Simulation summary

BaO$_{2}$(001) [I4/mmm] on top of MoS$_{2}$(0001) [R3m] / r²SCAN+rVV10 / ideal work of separation: 0.40 J/m² / minimum interfacial distance: 2.99 Å / dipole-induced potential shift at the interface: -0.42 eV
Sr(111)/MoC(10$\bar{1}$1) (tungsten carbide structure) interface / r²SCAN+rVV10 / ideal work of separation: 1.93 J/m² / min(W$_{sep}$, 2γ_metal): 0.86 J/m² / contact angle: 0 degrees / interfacial distance: 2.51 Å
Pm-3m CsPbBr3(100) on I4/mmm Cs2HgO2(001) / r²SCAN+rVV10 / ideal work of separation: 0.38 J/m² / minimum interfacial distance: 2.54 Å / dipole-induced potential shift at the interface: 3.03 eV
SrTiO$_{3}$(100) [Pm$\bar{3}$m] on top of Pr$_{2}$O$_{2}$S(01$\bar{1}$1) [P$\bar{3}$m1] / r²SCAN+rVV10 / ideal work of separation: 1.55 J/m² / minimum interfacial distance: 1.95 Å / dipole-induced potential shift at the interface: 0.64 eV